Relaxed structures from a DFT study of Zn on Si's site near the interface of amorphous SiO2 on amorphous InGaZnO4

They can include metastable forms and reference structures, such as a clean host or a free molecule. Learned potentials proposed many of the starting structures, and made any amorphous part.

A periodic cell (Ga20In20O150Si34Zn21, charge -2), relaxed in r2SCAN:
245
Lattice="11 0 0 0 11 0 0 0 26.3236" pbc="T T T"
Zn 9.532 2.17 0.094
O 4.438 7.321 0.173
O 7.572 9.936 0.171
Si 9.258 10.025 0.162
O 4.572 10.23 0.244
O 7.052 4.434 0.252
Zn 0.668 5.714 0.306
O 6.551 1.817 0.415
O 4.681 3.862 0.513
O 9.74 0.456 0.622
Ga 6.178 0.09 0.687
O 2.255 2.266 0.672
O 1.603 7.453 0.773
O 1.962 10.212 0.908
In 5.567 5.765 1.049
O 9.767 5.883 1.007
O 6.907 7.353 1.121
O 9.984 8.976 1.183
Zn 3.099 3.792 1.8
O 9.384 3.062 1.877
Ga 0.922 8.765 1.912
In 8.838 7.393 1.969
O 1.233 4.676 2.116
In 1.936 0.925 2.194
O 6.058 10.758 2.491
Zn 4.571 9.377 2.63
Ga 10.849 3.599 2.785
O 4.417 5.387 2.758
Zn 7.989 2.319 2.87
O 2.746 8.454 2.955
O 10.957 7.486 3.13
O 6.188 2.82 3.201
O 0.722 10.247 3.213
O 3.309 2.555 3.389
O 3.511 10.936 3.358
O 0.663 2.071 3.469
Zn 0.942 5.92 3.702
O 8.214 8.513 3.674
Ga 5.647 4.46 3.831
Zn 3.753 6.973 3.762
Zn 7.464 10.268 3.784
O 7.099 5.613 3.883
In 5.094 1.212 3.968
O 8.582 0.876 4.094
Ga 2.262 9.84 4.207
O 5.201 8.246 4.263
O 10.422 4.529 4.407
In 10.644 0.624 4.634
Zn 6.888 7.396 4.834
In 9.98 8.176 4.834
O 2.432 6.151 4.936
Ga 2.544 2.195 5.048
In 8.489 4.899 5.309
O 6.265 10.92 5.264
O 1.754 0.544 5.424
O 4.818 4.599 5.481
O 7.28 3.247 5.744
O 2.664 9.013 5.768
O 10.491 9.884 5.784
O 4.233 1.842 5.862
O 8.615 6.914 5.875
Zn 5.102 9.335 5.945
In 7.884 1.262 6.244
O 1.897 3.532 6.227
Zn 10.914 3.671 6.243
O 0.203 7.04 6.159
O 10.075 1.9 6.261
Ga 3.17 4.963 6.257
Ga 1.919 7.505 6.509
Ga 5.694 3.587 6.804
O 6.247 7.971 6.955
O 9.493 4.767 7.285
In 2.022 10.499 7.27
O 2.997 6.349 7.458
Ga 9.988 6.639 7.515
O 8.143 10.597 7.528
Ga 4.517 0.993 7.571
O 6.129 1.851 7.628
O 4.308 10.165 7.554
Zn 10.022 9.895 7.658
O 6.577 4.976 7.791
O 4.017 3.897 7.898
Ga 7.527 8.891 7.881
O 1.615 8.645 8.226
O 2.795 1.253 8.258
Zn 10.362 1.7 8.272
O 9.218 8.169 8.283
O 0.335 0.045 8.445
Ga 2.42 3.03 8.443
Zn 5.709 6.669 8.407
O 8.509 2.245 8.474
Ga 8.003 4.045 8.581
O 0.592 3.263 8.74
O 0.342 6.198 8.821
Ga 6.864 1.458 9.39
In 2.296 6.966 9.406
O 4.365 7.647 9.504
O 6.852 9.077 9.607
O 5.083 0.705 9.739
Ga 10.795 4.678 9.654
In 4.77 9.632 9.71
Zn 4.874 4.129 9.82
O 6.647 3.294 9.938
O 8.959 4.916 9.932
Zn 0.958 9.647 9.958
O 3.159 3.064 10.248
O 6.287 6.125 10.479
O 3.493 5.581 10.595
O 2.858 10.13 10.75
O 10.336 10.323 10.81
O 7.722 0.705 10.868
In 3.205 1.139 10.931
In 8.388 9.618 10.876
O 1.412 8.019 11.107
Ga 7.943 5.855 11.221
O 0.552 4.974 11.327
Ga 4.777 6.751 11.345
O 9.797 2.555 11.403
Zn 2.387 4.276 11.535
Ga 10.592 0.916 11.741
O 8.99 7.301 11.663
In 7.759 2.699 11.774
O 1.3 1.588 11.919
O 4.752 8.509 12.073
In 0.161 6.913 12.336
O 5.744 2.528 12.37
Zn 10.591 3.854 12.626
O 7.654 4.663 12.603
In 2.693 8.971 12.734
O 7.581 9.476 12.8
O 3.632 1.123 13.037
O 4.583 5.723 13.095
O 9.93 0.091 13.325
O 2.206 6.886 13.396
Si 5.128 1.55 13.545
O 2.46 4.18 13.468
Zn 8.521 7.909 13.541
Ga 5.762 9.218 13.53
Zn 7.923 0.258 13.583
O 10.418 8.42 13.65
O 5.953 0.146 13.659
O 10.311 5.518 13.678
O 1.355 10.207 13.792
In 1.897 1.992 13.945
In 5.985 4.224 13.901
Si 3.123 5.636 13.903
O 8.229 2.134 14.002
O 10.87 2.684 14.14
Si 10.799 9.925 14.104
O 6.648 7.784 14.409
O 4.089 9.266 14.531
O 5.121 2.54 14.796
Si 9.477 2.564 14.974
Si 9.798 5.49 15.211
O 8.664 6.67 15.375
O 9.137 4.054 15.538
O 6.372 5.318 15.536
O 3.412 5.685 15.494
Si 7.015 6.751 15.62
O 10.201 10.039 15.625
O 2.108 2.005 15.921
Si 4.052 9.741 16.1
O 9.706 1.555 16.214
O 0.027 5.798 16.204
O 5.307 10.735 16.315
O 2.697 10.501 16.522
Si 9.419 0.021 16.647
O 7.803 10.874 16.573
Si 3.586 5.172 17.026
O 6.691 7.421 17.05
Si 2.415 1.004 17.116
O 4.341 3.767 17.062
O 4.275 8.509 17.109
Si 6.417 0.289 17.337
O 6.215 1.881 17.575
O 2.099 5.034 17.666
Si 0.537 5.438 17.692
Si 5.303 7.533 17.889
O 3.684 1.447 18.03
Si 4.82 2.597 18.044
O 4.486 6.149 17.954
O 1.173 0.949 18.139
O 9.913 10.662 18.133
O 10.603 4.264 18.288
O 0.344 6.745 18.62
O 6.339 10.589 18.791
Si 10.882 0.621 19.016
O 9.982 1.926 19.306
O 5.769 8.103 19.333
O 4.997 3.21 19.526
Si 10.324 3.455 19.662
O 2.423 7.809 19.807
Si 5.697 9.631 19.922
Si 0.94 7.185 20.047
O 4.103 9.87 20.126
O 0.322 10.946 20.395
O 0.677 3.432 20.533
O 9.079 4.092 20.488
O 0.014 8.359 20.658
Si 4.58 3.981 20.88
Si 3.227 8.732 20.883
O 3.006 4.274 20.983
O 5.294 5.429 20.962
O 0.988 5.958 21.092
O 6.41 9.892 21.336
Si 0.55 9.708 21.388
Si 1.491 4.454 21.483
O 4.153 7.772 21.763
O 2.112 9.514 21.759
O 4.955 3.038 22.129
Si 8.779 3.921 22.083
Si 5.114 6.523 22.175
O 7.535 2.932 22.309
O 6.61 7.161 22.308
O 10.139 3.37 22.719
O 10.757 9.972 22.747
O 8.497 5.373 22.761
O 9.035 7.986 22.908
Si 6.608 10.374 22.888
Si 6.155 2.48 23.037
O 6.031 0.875 23.093
O 1.387 4.235 23.08
Si 7.927 6.835 23.141
O 8.219 10.504 23.08
Si 9.401 9.477 23.435
O 4.613 5.851 23.515
O 5.972 9.39 23.982
Si 10.931 3.714 24.13
Zn 3.209 4.712 24.1
O 6.115 3.127 24.515
O 3.374 2.921 24.631
O 7.623 6.775 24.753
O 0.744 2.466 24.873
O 10.848 5.194 24.88
O 9.355 3.284 24.998
O 9.664 9.479 25.019
O 2.617 0.471 25.071
O 2.82 8.773 25.19
Si 2.273 2.064 25.338
O 2.466 5.894 25.458
In 6.284 8.278 25.64
In 8.798 5.182 25.654
Si 2.846 7.343 26.006
Si 3.008 10.194 25.964
Si 6.015 3.226 26.123

A periodic cell (Ga20In20O150Si34Zn21, charge -1, net moment 1 μB), relaxed in r2SCAN:
245
Lattice="11 0 0 0 11 0 0 0 26.3236" pbc="T T T"
O 6.918 4.477 0.118
O 4.375 7.33 0.123
Si 9.257 10.089 0.147
O 7.566 9.951 0.163
O 4.63 10.234 0.171
Zn 0.627 5.691 0.348
O 6.624 1.844 0.387
O 9.673 0.556 0.541
O 4.598 3.78 0.518
Zn 8.766 2.171 0.553
Ga 6.196 0.103 0.717
O 2.15 2.315 0.684
O 1.542 7.479 0.736
O 9.701 5.966 0.941
O 1.991 10.268 0.902
In 5.473 5.774 1.007
O 6.839 7.354 1.099
O 9.971 9.054 1.199
Zn 3.002 3.805 1.863
In 8.785 7.468 1.94
Ga 0.89 8.769 1.921
O 1.107 4.671 2.127
In 1.87 0.95 2.225
O 9.053 3.216 2.159
O 6.035 10.756 2.502
O 4.325 5.378 2.712
Zn 4.569 9.361 2.68
Ga 10.707 3.604 2.813
O 2.715 8.45 2.929
O 10.907 7.482 3.116
O 6.019 2.82 3.17
O 0.706 10.235 3.218
O 3.489 10.925 3.349
O 0.459 2.019 3.359
O 3.156 2.532 3.419
Zn 7.878 2.453 3.437
O 8.174 8.513 3.677
Ga 5.561 4.479 3.808
Zn 0.85 5.904 3.767
Zn 3.686 6.966 3.763
Zn 7.406 10.253 3.841
O 7.027 5.601 3.911
In 5.039 1.183 4.001
O 8.549 0.808 4.235
Ga 2.245 9.829 4.2
O 5.153 8.212 4.268
O 10.379 4.537 4.457
In 10.634 0.606 4.676
Zn 6.847 7.389 4.848
In 9.949 8.177 4.836
O 2.391 6.129 4.932
Ga 2.558 2.205 5.142
O 6.183 10.879 5.286
O 1.748 0.56 5.421
In 8.426 4.923 5.359
O 4.769 4.585 5.469
O 7.285 3.156 5.596
O 2.65 9.007 5.759
O 10.538 9.851 5.811
O 4.255 1.877 5.908
O 8.579 6.936 5.88
Zn 5.05 9.301 5.974
O 0.178 7.015 6.144
In 7.904 1.221 6.345
O 10.095 1.88 6.303
O 1.872 3.543 6.27
Zn 10.882 3.665 6.273
Ga 3.143 4.975 6.274
Ga 1.883 7.514 6.525
Ga 5.647 3.516 6.748
O 6.214 7.938 6.966
O 9.463 4.757 7.287
In 1.999 10.487 7.275
O 3.003 6.372 7.448
Ga 9.988 6.616 7.526
O 8.146 10.521 7.532
Ga 4.513 0.965 7.649
O 6.136 1.831 7.617
O 4.264 10.143 7.577
O 6.592 4.91 7.686
Zn 10.024 9.838 7.683
O 4.009 3.898 7.907
Ga 7.509 8.829 7.908
O 2.762 1.256 8.232
O 1.578 8.621 8.212
Zn 10.369 1.677 8.318
O 9.206 8.121 8.307
Zn 5.671 6.601 8.373
O 0.32 0.011 8.471
O 8.496 2.215 8.457
Ga 2.406 3.031 8.454
Ga 7.976 4.02 8.593
O 0.576 3.243 8.764
O 0.352 6.16 8.802
Ga 6.843 1.451 9.405
In 2.286 6.953 9.407
O 4.355 7.62 9.495
O 6.84 9.064 9.628
O 5.054 0.702 9.698
Ga 10.783 4.663 9.666
In 4.763 9.605 9.734
Zn 4.856 4.103 9.835
O 6.638 3.285 9.931
O 8.947 4.899 9.925
Zn 0.937 9.636 9.98
O 3.148 3.04 10.254
O 6.272 6.082 10.433
O 3.477 5.559 10.588
O 2.851 10.115 10.743
O 10.323 10.317 10.847
O 7.691 0.69 10.861
In 8.371 9.618 10.905
In 3.162 1.123 10.958
O 1.399 8.001 11.098
Ga 7.925 5.838 11.212
O 0.544 4.965 11.329
Ga 4.775 6.73 11.32
O 9.778 2.526 11.407
Zn 2.375 4.261 11.54
O 8.963 7.292 11.655
Ga 10.585 0.9 11.793
In 7.745 2.662 11.802
O 1.284 1.596 11.951
O 4.763 8.497 12.045
In 0.148 6.902 12.339
O 5.72 2.511 12.356
Zn 10.576 3.836 12.613
O 7.623 4.643 12.587
In 2.701 8.938 12.728
O 7.588 9.475 12.835
O 3.612 1.107 13.048
O 4.577 5.717 13.078
O 9.93 0.07 13.378
O 2.197 6.87 13.394
Si 5.113 1.536 13.537
O 2.462 4.171 13.47
Zn 8.515 7.884 13.542
Ga 5.763 9.199 13.522
O 10.251 5.502 13.643
O 5.941 0.136 13.652
Zn 7.918 0.221 13.702
O 10.411 8.399 13.66
O 1.37 10.173 13.756
In 5.965 4.216 13.894
Si 3.126 5.627 13.9
In 1.908 2.02 13.983
O 8.227 2.116 14.011
O 10.87 2.688 14.137
Si 10.827 9.896 14.113
O 6.632 7.737 14.378
O 4.088 9.237 14.509
O 5.097 2.532 14.783
Si 9.48 2.556 14.974
Si 9.776 5.471 15.188
O 8.656 6.657 15.385
O 9.121 4.038 15.541
O 6.376 5.287 15.538
O 3.438 5.665 15.487
Si 7.002 6.728 15.609
O 10.325 10.019 15.664
O 2.112 2.035 15.965
O 0.045 5.753 16.13
Si 4.062 9.717 16.077
O 9.74 1.546 16.205
O 5.376 10.635 16.281
O 2.748 10.541 16.497
O 7.881 10.806 16.467
Si 9.493 0.006 16.633
Si 3.597 5.149 17.022
O 6.661 7.42 17.024
Si 2.475 1.025 17.14
O 4.384 3.764 17.072
O 4.23 8.48 17.088
Si 6.503 0.232 17.253
O 6.303 1.83 17.415
O 2.095 5.007 17.628
Si 0.564 5.523 17.636
Si 5.277 7.528 17.869
O 3.783 1.448 18.02
Si 4.954 2.568 17.972
O 4.475 6.138 17.965
O 9.941 10.712 18.145
O 1.263 0.932 18.203
O 10.583 4.481 18.393
O 0.485 6.964 18.372
O 6.47 10.581 18.733
Si 10.912 0.68 19.02
O 10.032 2.021 19.222
O 5.763 8.12 19.3
O 5.343 3.152 19.439
O 2.542 8.04 19.644
Si 10.342 3.53 19.681
Si 1.094 7.328 19.816
Si 5.819 9.65 19.881
O 4.259 9.995 20.179
O 0.258 0.011 20.436
O 3.116 4.068 20.426
O 0.674 3.439 20.567
O 9.121 4.09 20.602
O 0.134 8.381 20.586
Si 4.691 3.921 20.699
O 1.248 5.975 20.668
Si 3.314 8.85 20.826
O 5.261 5.417 20.923
Si 1.74 4.499 21.139
O 6.599 9.841 21.273
Si 0.598 9.739 21.357
O 4.161 7.787 21.692
O 2.178 9.61 21.695
O 4.92 3.042 22.041
Si 5.125 6.541 22.101
Si 8.807 3.929 22.181
O 6.649 7.1 22.233
O 7.5 3.021 22.407
O 1.807 4.499 22.732
O 10.83 9.906 22.749
Si 6.696 10.37 22.819
O 6.048 0.854 22.949
O 10.1 3.296 22.914
O 8.573 5.384 22.894
O 9.032 8.015 22.907
Si 6.093 2.461 22.982
Si 7.933 6.862 23.142
O 8.293 10.561 23.082
Si 9.448 9.496 23.437
O 4.636 5.918 23.489
O 6.048 9.375 23.897
Zn 3.149 4.879 23.984
O 5.863 2.992 24.496
Si 10.499 3.362 24.487
O 3.104 3.123 24.646
O 7.578 6.83 24.744
O 0.618 2.25 24.836
O 10.809 4.868 25.032
O 9.687 9.492 25.026
O 2.728 0.573 25.092
O 2.794 8.845 25.177
O 9.054 3.119 25.25
Si 2.141 2.077 25.382
O 2.383 5.974 25.375
In 8.705 5.235 25.648
In 6.233 8.338 25.629
Si 2.784 7.403 25.969
Si 3.038 10.249 25.967
Si 5.925 3.209 26.09

A periodic cell (Ga20In20O150Si34Zn21, charge +3, net moment 1 μB), relaxed in r2SCAN:
245
Lattice="11 0 0 0 11 0 0 0 26.3236" pbc="T T T"
O 7.427 9.908 0.003
O 4.648 10.22 0.018
O 6.752 4.529 0.079
Si 9.085 10.105 0.162
O 6.478 1.879 0.375
O 4.414 3.787 0.389
Zn 0.371 5.712 0.521
Zn 8.619 2.226 0.615
Ga 6.161 0.112 0.695
O 2.07 2.338 0.723
O 9.357 0.534 0.765
O 9.418 6.081 0.85
O 1.434 7.495 0.757
In 5.233 5.793 0.876
O 2.011 10.369 0.891
O 9.692 8.994 1.233
O 6.379 7.58 1.275
Ga 0.464 8.672 1.844
Zn 2.959 3.797 1.926
In 8.426 7.383 2.006
O 1.034 4.648 2.138
O 9.002 3.288 2.196
In 1.945 0.907 2.314
Zn 5.265 8.844 2.507
O 6.126 10.641 2.469
O 4.398 5.231 2.696
O 3.403 8.221 2.716
Ga 10.705 3.487 2.83
O 10.792 7.312 3.066
O 0.318 1.806 3.203
O 6.045 2.703 3.195
O 0.863 9.873 3.221
O 3.508 10.915 3.34
Zn 7.917 2.359 3.449
O 3.082 2.542 3.451
Ga 5.683 4.396 3.796
O 8.111 8.459 3.77
Ga 2.564 9.455 3.848
O 7.119 5.589 3.915
Zn 0.823 5.815 3.852
Zn 3.874 6.739 3.857
Zn 7.495 10.267 3.891
In 5.067 1.056 4.019
O 8.598 0.786 4.321
O 5.301 7.999 4.391
O 10.478 4.386 4.512
In 10.704 0.594 4.777
In 10.012 8.156 4.797
O 2.431 6.092 4.907
Zn 6.95 7.3 5.095
Ga 2.646 2.231 5.213
In 8.546 4.824 5.331
O 6.204 10.789 5.304
O 4.844 4.601 5.449
O 1.709 0.703 5.507
O 7.312 3.146 5.617
O 2.752 8.981 5.604
O 10.528 9.817 5.809
O 4.343 1.871 5.928
O 8.68 6.85 5.864
Zn 5.046 9.276 5.992
O 0.243 6.981 6.097
Ga 3.226 4.989 6.297
In 7.943 1.226 6.413
O 10.084 1.871 6.379
O 1.952 3.568 6.355
Zn 10.958 3.616 6.425
Ga 1.949 7.539 6.473
Ga 5.696 3.514 6.757
O 6.306 7.918 6.966
In 2.069 10.501 7.187
O 9.492 4.738 7.313
O 3.097 6.424 7.413
Ga 10.062 6.592 7.514
O 4.288 10.148 7.584
O 8.219 10.535 7.591
Ga 4.583 0.968 7.687
O 6.199 1.846 7.681
O 6.619 4.899 7.749
Zn 10.099 9.811 7.7
O 4.07 3.918 7.909
Ga 7.577 8.85 7.934
O 1.627 8.628 8.108
O 2.835 1.261 8.301
O 9.258 8.094 8.283
Zn 10.396 1.635 8.378
Ga 2.438 3.054 8.423
Zn 5.707 6.593 8.405
O 0.407 10.999 8.454
O 8.533 2.219 8.585
Ga 8.029 4.034 8.623
O 0.593 3.237 8.745
O 0.415 6.129 8.778
In 2.32 6.969 9.367
Ga 6.897 1.469 9.517
O 4.387 7.649 9.475
O 6.871 9.081 9.631
Ga 10.826 4.652 9.693
O 5.125 0.701 9.75
Zn 4.881 4.137 9.811
In 4.793 9.621 9.761
Zn 0.967 9.657 9.936
O 6.649 3.298 10.041
O 8.981 4.934 9.955
O 3.158 3.092 10.25
O 6.299 6.139 10.451
O 3.537 5.597 10.593
O 2.866 10.114 10.731
In 3.094 1.138 10.815
O 10.295 10.327 10.75
In 8.396 9.56 10.928
O 7.739 0.761 11.056
O 1.415 8.03 11.06
Ga 7.966 5.931 11.189
O 0.626 5.013 11.312
Ga 4.787 6.794 11.306
O 9.878 2.632 11.404
Zn 2.479 4.306 11.587
Ga 10.515 0.915 11.677
O 8.993 7.379 11.655
In 7.87 2.829 11.838
O 1.254 1.495 11.885
O 4.779 8.533 12.043
In 0.167 6.93 12.308
O 5.748 2.658 12.502
O 7.62 4.787 12.607
Zn 10.889 3.814 12.667
In 2.698 8.984 12.697
O 7.556 9.461 12.84
O 3.613 1.118 12.938
O 4.494 5.838 13.194
O 9.924 0.083 13.305
Zn 7.908 0.298 13.459
Si 5.07 1.508 13.486
O 2.362 4.287 13.489
O 2.137 6.997 13.465
Ga 5.762 9.2 13.546
O 5.935 0.17 13.649
O 10.285 5.508 13.598
Zn 8.533 7.925 13.587
O 10.443 8.435 13.654
In 5.955 4.432 13.83
O 1.362 10.285 13.801
In 1.762 1.536 13.957
O 8.247 2.16 13.956
Si 3.006 5.707 13.963
Si 10.797 9.939 14.104
O 10.922 2.623 14.169
O 6.639 7.775 14.467
O 4.047 9.305 14.468
O 5.083 2.634 14.672
Si 9.49 2.558 14.945
Si 9.803 5.472 15.127
O 8.676 6.643 15.381
O 9.163 4.05 15.508
O 6.33 5.309 15.581
O 3.181 5.697 15.62
Si 7.025 6.732 15.662
O 10.328 10.075 15.655
O 2.34 1.906 15.844
O 0.112 5.75 16.069
Si 4.049 9.688 16.063
O 9.69 1.581 16.208
O 5.352 10.621 16.251
O 7.88 10.78 16.454
Si 9.474 0.037 16.633
O 2.748 10.451 16.629
O 4.288 8.378 16.952
Si 2.522 0.992 17.145
O 4.28 3.768 17.096
Si 3.582 5.187 17.082
O 6.72 7.335 17.124
Si 6.5 0.253 17.175
O 6.271 1.863 17.202
Si 0.4 5.679 17.622
Si 4.99 2.562 17.922
Si 5.301 7.54 17.881
O 3.81 1.457 18.049
O 2.001 5.013 18.011
O 4.422 6.164 18.047
O 1.244 1.084 18.133
O 9.952 10.795 18.149
O 0.499 7.153 18.253
O 10.372 4.702 18.382
O 6.461 10.716 18.694
Si 10.927 0.772 19.004
O 10.041 2.123 19.253
O 5.554 3.155 19.325
O 5.73 8.249 19.265
O 2.568 8.366 19.486
Si 10.306 3.651 19.644
Si 1.177 7.57 19.669
Si 1.976 4.715 19.788
Si 5.865 9.776 19.856
O 0.845 3.665 20.175
O 3.347 4.103 20.189
O 4.337 10.163 20.255
O 0.333 0.087 20.401
O 1.573 6.146 20.391
Si 4.919 3.971 20.562
O 0.179 8.446 20.571
O 9.242 4.214 20.722
O 5.448 5.483 20.727
Si 3.362 8.993 20.782
O 6.735 9.925 21.192
Si 0.627 9.82 21.357
O 4.186 7.797 21.507
O 2.207 9.65 21.712
O 5.004 3.123 21.925
Si 5.252 6.621 21.893
O 6.769 7.172 22.107
Si 8.856 4.015 22.284
O 7.54 3.115 22.451
O 10.819 9.977 22.724
Si 6.707 10.424 22.752
O 6.076 0.918 22.86
Si 6.11 2.516 22.938
O 10.148 3.364 23.006
O 8.575 5.443 23.085
O 9.071 8.059 23.082
O 4.767 5.924 23.248
Si 7.905 6.961 23.207
O 8.276 10.591 23.157
Si 9.476 9.581 23.504
O 2.089 3.772 23.586
Zn 3.079 5.539 23.731
O 5.938 9.394 23.708
O 5.729 3.005 24.44
O 2.766 3.251 24.614
Si 10.376 3.277 24.613
O 7.381 6.92 24.771
O 1.963 6.33 24.946
O 0.417 2.077 24.955
O 2.761 0.679 25.07
O 2.643 8.989 25.133
O 9.78 9.686 25.086
O 8.869 3.068 25.237
O 10.749 4.716 25.26
Si 1.927 1.99 25.492
In 8.546 5.22 25.549
In 5.959 8.437 25.494
Si 2.54 7.523 25.828
Si 5.787 3.225 26.036
Si 3.024 10.33 25.958
O 4.155 7.227 26.145

A periodic cell (Ga20In20O150Si34Zn21, charge +4), relaxed in r2SCAN:
245
Lattice="11 0 0 0 11 0 0 0 26.3236" pbc="T T T"
O 7.439 9.889 0.041
O 6.721 4.533 0.103
O 4.616 10.185 0.081
Si 9.099 10.133 0.167
O 4.379 3.774 0.349
O 6.464 1.873 0.359
Zn 8.603 2.253 0.642
O 1.399 7.445 0.59
Ga 6.162 0.104 0.703
Zn 0.274 5.756 0.679
O 9.339 0.562 0.785
O 2.099 2.297 0.775
In 5.17 5.792 0.862
O 9.329 6.102 0.903
O 1.934 10.268 0.892
O 6.263 7.617 1.243
O 9.748 9.019 1.215
Ga 0.586 8.733 1.76
In 8.316 7.52 1.886
Zn 2.946 3.767 1.963
O 8.984 3.289 2.236
O 1.024 4.625 2.173
In 1.929 0.857 2.341
Zn 5.089 8.923 2.515
O 6.112 10.649 2.478
O 4.354 5.221 2.689
O 3.257 8.186 2.695
Ga 10.686 3.482 2.871
O 10.998 7.358 3.025
O 0.328 1.818 3.231
O 6.017 2.702 3.185
O 0.839 9.951 3.22
O 3.527 10.836 3.315
Zn 7.885 2.385 3.501
O 3.088 2.481 3.472
O 8.135 8.473 3.716
Ga 5.65 4.394 3.788
O 7.074 5.579 3.938
Zn 0.873 5.808 3.862
Zn 3.868 6.765 3.854
Ga 2.511 9.424 3.872
Zn 7.491 10.264 3.87
In 5.037 1.054 4.012
O 8.598 0.784 4.315
O 5.292 8.04 4.392
O 10.47 4.402 4.535
In 10.704 0.547 4.743
In 10.042 8.119 4.702
O 2.458 6.078 4.947
Zn 6.944 7.314 5.059
Ga 2.627 2.204 5.239
In 8.518 4.837 5.337
O 6.237 10.807 5.298
O 4.825 4.543 5.449
O 1.696 0.662 5.512
O 7.332 3.115 5.595
O 2.697 8.968 5.625
O 8.688 6.87 5.816
O 10.433 9.789 5.768
O 4.322 1.82 5.932
Zn 5.093 9.262 5.994
O 0.24 6.991 6.084
Ga 3.236 4.958 6.331
In 7.934 1.183 6.395
O 10.106 1.828 6.386
O 1.942 3.548 6.37
Zn 10.947 3.611 6.411
Ga 1.956 7.493 6.466
Ga 5.708 3.496 6.754
O 6.326 7.904 6.989
In 2.09 10.472 7.193
O 9.499 4.746 7.305
O 3.108 6.414 7.433
Ga 10.065 6.598 7.493
O 6.197 1.818 7.643
Zn 10.073 9.791 7.648
O 4.305 10.113 7.564
Ga 4.573 0.939 7.695
O 6.636 4.899 7.704
O 8.191 10.539 7.655
O 4.076 3.896 7.92
Ga 7.576 8.83 7.979
O 1.619 8.631 8.147
O 2.814 1.227 8.285
O 9.273 8.088 8.283
Zn 10.393 1.626 8.377
Ga 2.445 3.02 8.443
Zn 5.697 6.566 8.4
O 8.557 2.226 8.526
O 0.365 10.968 8.466
Ga 8.021 4.035 8.625
O 0.594 3.215 8.77
O 0.432 6.125 8.751
Ga 6.901 1.437 9.436
In 2.331 6.954 9.377
O 4.401 7.612 9.492
O 5.12 0.671 9.711
Ga 10.815 4.665 9.655
O 6.891 9.02 9.687
In 4.809 9.585 9.782
Zn 4.905 4.108 9.854
O 8.981 4.936 9.949
Zn 0.961 9.631 9.922
O 6.689 3.266 9.966
O 3.187 3.063 10.254
O 6.255 6.029 10.478
O 3.478 5.588 10.623
O 2.861 10.111 10.723
O 10.372 10.336 10.827
O 7.742 0.692 10.925
In 3.15 1.126 10.907
O 1.387 8.029 11.047
In 8.425 9.585 10.96
Ga 7.938 5.867 11.226
O 0.561 4.993 11.32
O 9.816 2.54 11.411
Ga 4.774 6.734 11.357
Zn 2.393 4.268 11.544
O 8.947 7.35 11.673
Ga 10.62 0.912 11.81
In 7.794 2.706 11.839
O 1.306 1.63 11.944
O 4.781 8.511 12.037
In 0.153 6.936 12.327
O 5.756 2.556 12.389
Zn 10.65 3.849 12.607
O 7.638 4.685 12.62
In 2.703 8.975 12.708
O 7.596 9.499 12.89
O 3.627 1.107 13.004
O 4.519 5.758 13.186
O 9.912 0.06 13.358
O 2.155 6.913 13.403
Si 5.107 1.545 13.521
O 2.406 4.197 13.484
Ga 5.757 9.212 13.535
O 10.261 5.52 13.619
Zn 8.519 7.906 13.596
O 5.958 0.167 13.665
O 10.413 8.413 13.68
O 1.365 10.218 13.717
Zn 7.928 0.239 13.758
In 5.953 4.271 13.876
Si 3.038 5.652 13.947
In 1.936 2.023 13.985
O 8.238 2.132 14.026
O 10.882 2.688 14.117
Si 10.84 9.914 14.12
O 6.634 7.733 14.378
O 4.069 9.285 14.467
O 5.026 2.584 14.743
Si 9.502 2.577 14.975
Si 9.783 5.485 15.155
O 8.649 6.65 15.395
O 9.15 4.06 15.542
O 6.313 5.3 15.561
O 3.168 5.667 15.598
Si 6.987 6.726 15.623
O 10.395 10.067 15.68
O 2.157 2.103 15.974
Si 4.05 9.748 16.042
O 0.097 5.772 16.084
O 9.782 1.593 16.215
O 5.408 10.597 16.242
O 7.932 10.831 16.364
O 2.764 10.6 16.491
Si 9.536 0.05 16.629
O 6.635 7.41 17.034
O 4.191 8.468 16.999
Si 6.55 0.259 17.148
O 4.319 3.806 17.115
Si 3.58 5.195 17.075
Si 2.502 1.076 17.152
O 6.318 1.863 17.207
Si 0.404 5.69 17.636
Si 5.247 7.599 17.85
Si 5.028 2.577 17.898
O 3.833 1.489 18.016
O 2.007 5.015 18.005
O 4.389 6.215 18.017
O 1.28 1.033 18.213
O 9.944 10.813 18.162
O 0.517 7.159 18.274
O 10.377 4.715 18.398
O 6.554 10.695 18.659
Si 10.924 0.774 19.035
O 5.738 8.262 19.239
O 10.058 2.141 19.266
O 5.597 3.163 19.309
O 2.581 8.405 19.475
Si 10.33 3.667 19.661
Si 1.211 7.579 19.681
Si 2.009 4.721 19.78
Si 5.899 9.792 19.822
O 0.872 3.685 20.181
O 3.378 4.095 20.178
O 4.369 10.21 20.195
O 0.275 0.088 20.444
O 1.645 6.159 20.393
Si 4.957 3.991 20.531
O 0.219 8.438 20.606
O 5.455 5.521 20.682
Si 3.383 9.06 20.748
O 9.286 4.233 20.759
O 6.739 9.926 21.182
Si 0.645 9.827 21.375
O 4.215 7.865 21.483
O 2.24 9.72 21.687
Si 5.254 6.666 21.833
O 5.073 3.179 21.914
O 6.768 7.18 22.116
Si 8.899 4.037 22.317
O 7.609 3.102 22.485
Si 6.723 10.442 22.735
O 6.09 0.936 22.84
O 10.858 9.957 22.758
Si 6.154 2.533 22.927
O 10.204 3.436 23.064
O 8.573 5.459 23.118
O 9.065 8.074 23.112
O 8.296 10.61 23.127
O 4.709 5.95 23.173
Si 7.901 6.978 23.221
Si 9.488 9.6 23.504
Zn 3.047 5.452 23.595
O 2.078 3.797 23.687
O 5.957 9.429 23.716
O 5.766 3.031 24.427
O 2.842 3.112 24.558
Si 10.431 3.351 24.668
O 1.924 6.421 24.651
O 7.352 6.933 24.779
O 0.433 2.127 25.029
O 2.74 0.647 25.134
O 2.661 8.995 25.077
O 9.781 9.741 25.085
O 8.919 3.141 25.295
O 10.787 4.789 25.338
Si 1.946 1.983 25.537
In 5.913 8.443 25.48
In 8.508 5.251 25.568
Si 2.513 7.492 25.674
Si 5.777 3.225 26.026
O 4.106 7.146 26.024
Si 2.999 10.282 25.98
